First-principles data

Formula; Case; Functional; Remark; ⁷¹Ga NMR quadrupolar coupling parameter C_Q [MHz]; Quadrupole asymmetry parameter η
a-InGaZnO4 (cooling rate 270 K/ps); Ga atom (bonded to 5 O at 1.86 to 2.18 Å), defect-free, melt-quenched sample 5; DFT (r2SCAN); "such values missed their lab check; a learned potential made the glass"; 24.7; 0.47